{"formula": "Ni4ZnMgO8", "sg": "C2/m", "xc": "r²SCAN+U", "distance between the nearest nickel and oxygen atoms [angstrom]": 1.87, "distance between the nearest magnesium and oxygen atoms [angstrom]": 2.07, "distance between the nearest zinc and oxygen atoms [angstrom]": 2.08}
{"formula": "SnScSr", "sg": "P4/nmm", "xc": "r2SCAN", "distance between the nearest scandium and tin atoms [angstrom]": 3.04, "distance between the nearest strontium and tin atoms [angstrom]": 3.51}
{"formula": "half-Heusler BiNiDy", "xc": "r2SCAN", "distance between the nearest dysprosium and nickel atoms [angstrom]": 2.78, "distance between the nearest nickel and bismuth atoms [angstrom]": 2.78}
{"formula": "Ti3S", "sg": "Cmcm", "xc": "r2SCAN", "distance between the nearest titanium and sulfur atoms [angstrom]": 2.46}